Computed values

crystal; space group; system; theory; result
Al3GaLa(100) surface; I4mm; slab thickness = 8.5 Å; DFT-HSE06; calculated band gap 0.00 eV
ordered HfS0.25SeTe0.75; P1; -; DFT (LDA); density of states within about 0.4 eV of the Fermi level 0.200 states/eV per atom